First-principles data

Q: What does DFT (r2SCAN) give for polar orthorhombic ZrO2 (space group 29) with cation-site Y at 6.25% and compensating O vacancies on 1.56% of the O sublattice (film orientation (111), biaxial strain 0%, one Zr30Y2O63 SQS, switching path: uniform, via Pbcm, oxygen through the cation planes) (remark: the same calculation in r2SCAN+rVV10 missed its lab check; real films switch at far lower fields)?
A: The intrinsic coercive field for forward switching, from the steepest slope of the energy path is 16.3 MV/cm and the intrinsic switching field from the maximum slope of the energy path, backward is 15.3 MV/cm.

Task: estimate the r2SCAN+rVV10 result for polar orthorhombic HfO2 (space group 29) with cation-site Y at 6.25% and compensating O vacancies on 1.56% of the O sublattice (stress-free boundary conditions, one quasirandom Hf30Y2O63 simulation cell, whole-cell polarization switching that swaps polar and spacer layers) (remark: this method missed its lab check; another path to the same state is lower; real films switch at far lower fields).
Answer: intrinsic coercive field for forward switching, from the steepest slope of the energy path 17.4 MV/cm and intrinsic switching field from the maximum slope of the energy path, backward 14.9 MV/cm

Task: estimate the DFT (r2SCAN) result for Hf0.5Zr0.5O2:Ce (Pca2₁, Ce on 6.25% of cation sites) (film orientation (111), biaxial strain -2%, one Hf15Zr15Ce2O64 SQS, switching path: uniform, via Pbcm, oxygen through the cation planes) (remark: the same calculation in r2SCAN+rVV10 missed its lab check; real films switch at far lower fields).
Answer: intrinsic coercive field for forward switching, from the steepest slope of the energy path 16.6 MV/cm and intrinsic switching field from the maximum slope of the energy path, backward 15.9 MV/cm

Task: estimate the DFT (PBEsol) result for Gd,Ce-codoped polar orthorhombic (Pca2_1) Hf0.5Zr0.5O2 with Gd on 6.25% and Ce on 3.12% of the cation sites and compensating vacancies on 1.56% of the O sites (unstressed, one Zr15Hf14Gd2CeO63 SQS, uniform polarization inversion, SA-type oxygen displacement across the cation planes, Pbcm structure on the path) (remark: the same calculation in r2SCAN+rVV10 missed its lab check; real films switch at far lower fields).
Answer: intrinsic coercive field for forward switching, from the steepest slope of the energy path 16.6 MV/cm and intrinsic switching field from the maximum slope of the energy path, backward 20.9 MV/cm

Q: What does DFT (r2SCAN) give for Ca/Ti co-substituted wurtzite AlN with cation-site fractions of 8.33% Ca and 8.33% Ti (0 GPa, one Al40Ca4Ti4N48 quasirandom supercell, spatially uniform +P to −P switching through P6_3/mmc) (remark: the same calculation in r2SCAN+rVV10 missed its lab check; real films switch at far lower fields)?
A: The intrinsic coercive field for forward switching, from the steepest slope of the energy path is 25.3 MV/cm and the intrinsic switching field from the maximum slope of the energy path, backward is 23.8 MV/cm.

Task: estimate the DFT (PBEsol) result for wurtzite Al0.67Sc0.33N with Y on 16.7% of the cation sites (stress-free, one quasi-random Al24Sc16Y8N48 cell, uniform polarization reversal through the layered hexagonal structure) (remark: the same calculation in r2SCAN+rVV10 missed its lab check; real films switch at far lower fields).
Answer: intrinsic coercive field for forward switching, from the steepest slope of the energy path 7.8 MV/cm and intrinsic switching field from the maximum slope of the energy path, backward 8.4 MV/cm

Q: What does DFT (r2SCAN) give for polar orthorhombic Hf0.5Zr0.5O2 (space group 29) with cation-site Mg at 3.12% and compensating O vacancies on 1.56% of the O sublattice (film orientation (001), biaxial strain -3%, one Zr16Hf15MgO63 SQS, switching path: uniform, via Pbcm, oxygen through the cation planes) (remark: the same calculation in r2SCAN+rVV10 missed its lab check; real films switch at far lower fields)?
A: The intrinsic coercive field for forward switching, from the steepest slope of the energy path is 17.7 MV/cm and the intrinsic switching field from the maximum slope of the energy path, backward is 18.0 MV/cm.

Task: estimate the DFT-LDA result for Gd,Ti-codoped polar orthorhombic (Pca2_1) HfO2 with Gd on 6.25% and Ti on 3.12% of the cation sites and compensating vacancies on 1.56% of the O sites (unstressed, one Hf29Gd2TiO63 SQS, uniform polarization inversion, polar → tetragonal → reversed polar) (remark: the same calculation in r2SCAN+rVV10 missed its lab check; the tetragonal structure is distorted; real films switch at far lower fields).
Answer: intrinsic coercive field for forward switching, from the steepest slope of the energy path 12.6 MV/cm and intrinsic switching field from the maximum slope of the energy path, backward 17.6 MV/cm

Q: What does DFT (r2SCAN) give for wurtzite-type AlN doped with magnesium on 8.33% of the cation sites and oxygen on 8.33% of the anion sites (0 GPa, one Al44Mg4N44O4 quasirandom supercell, spatially uniform +P to −P switching through P6_3/mmc) (remark: the same calculation in r2SCAN+rVV10 missed its lab check; real films switch at far lower fields)?
A: The intrinsic coercive field for forward switching, from the steepest slope of the energy path is 27.7 MV/cm and the intrinsic switching field from the maximum slope of the energy path, backward is 27.8 MV/cm.

Task: estimate the DFT (PBEsol) result for Hf0.5Zr0.5O2:Ti (Pca2₁, Ti on 6.25% of cation sites) (Hf15Zr15Ti2O64 SQS (one configuration), (001) film strained biaxially by +2%, collective polarization reversal with role reversal of polar and spacer layers) (remark: the same calculation in r2SCAN+rVV10 missed its lab check; real films switch at far lower fields).
Answer: intrinsic coercive field for forward switching, from the steepest slope of the energy path 29.3 MV/cm and intrinsic switching field from the maximum slope of the energy path, backward 32.1 MV/cm

Task: estimate the DFT-LDA result for wurtzite-type AlN with scandium on 50% of the cation sites, filling adjoining basal planes sequentially (Al24Sc24N48 cell at zero stress, uniform ferroelectric switching through the h-BN-like structure) (remark: the same calculation in r2SCAN+rVV10 missed its lab check; real films switch at far lower fields).
Answer: intrinsic coercive field for forward switching, from the steepest slope of the energy path 11.6 MV/cm and intrinsic switching field from the maximum slope of the energy path, backward 11.5 MV/cm

Q: What does DFT-LDA give for polar orthorhombic (Pca21) ZrO2 with Y on 12.5% of the cation sites and F on 6.25% of the anion sites (stress-free, one quasi-random Zr28Y4O60F4 cell, uniform polarization reversal through the tetragonal structure) (remark: the same calculation in r2SCAN+rVV10 missed its lab check; the tetragonal structure is distorted; real films switch at far lower fields)?
A: The intrinsic coercive field for forward switching, from the steepest slope of the energy path is 15.6 MV/cm and the intrinsic switching field from the maximum slope of the energy path, backward is 14.2 MV/cm.

Task: estimate the r2SCAN+rVV10 result for polar orthorhombic (Pca21) ZrO2 with Al on 3.12% of the cation sites and F on 1.56% of the anion sites (stress-free, one quasi-random Zr31AlO63F cell, uniform polarization reversal through the tetragonal structure) (remark: this method missed its lab check; real films switch at far lower fields).
Answer: intrinsic coercive field for forward switching, from the steepest slope of the energy path 9.9 MV/cm and intrinsic switching field from the maximum slope of the energy path, backward 10.7 MV/cm

Q: What does DFT (PBEsol) give for polar orthorhombic (Pca21) Hf0.5Zr0.5O2 with Ge on 6.25% of the cation sites ((001) film at -1% biaxial strain, one quasi-random Hf15Zr15Ge2O64 cell, uniform polarization reversal through the tetragonal structure) (remark: the same calculation in r2SCAN+rVV10 missed its lab check; real films switch at far lower fields)?
A: The intrinsic coercive field for forward switching, from the steepest slope of the energy path is 8.8 MV/cm and the intrinsic switching field from the maximum slope of the energy path, backward is 10.2 MV/cm.

Task: estimate the DFT (PBEsol) result for HfO2:Ti (Pca2₁, Ti on 6.25% of cation sites) (Hf30Ti2O64 SQS (one configuration), (111) film strained biaxially by -3%, collective polarization reversal with role reversal of polar and spacer layers) (remark: the same calculation in r2SCAN+rVV10 missed its lab check; real films switch at far lower fields).
Answer: intrinsic coercive field for forward switching, from the steepest slope of the energy path 15.2 MV/cm and intrinsic switching field from the maximum slope of the energy path, backward 14.4 MV/cm

Q: What does DFT-LDA give for polar orthorhombic HfO2 (space group Pca2₁) ((011) thin film, -2% biaxial misfit strain, collective polarization reversal with the roles of the polar and spacer layers interchanged) (remark: the same calculation in r2SCAN+rVV10 missed its lab check; real films switch at far lower fields)?
A: The intrinsic coercive field for forward switching, from the steepest slope of the energy path is 17.7 MV/cm and the intrinsic switching field from the maximum slope of the energy path, backward is 17.6 MV/cm.